the reaction MoCl5(g) + 5/2 H2(g) → Mo(s) + 5 HCl(g) / r2SCAN+rVV10//rev-vdW-DF2 (remark: this method missed its lab check, putting depositions too far uphill) / electronic energy change of the reaction, ΔE: 0.77 eV / ΔG_rxn (200 °C, each gas at 1 bar): -0.23 eV / ΔG_rxn (300 °C, each gas at 1 bar): -0.45 eV / ΔG_rxn (400 °C, each gas at 1 bar): -0.65 eV